Computed values

GGA-PBEsol gives CdInPSe in R3m a V/N of 27 A^3/atom.